Calculated properties

Q: What does DFT (r2SCAN) give for Ce10 S19 (P4₂/n)?
A: The μ_0M_s is 0.18 T and the spin polarization at the Fermi level is 89 %.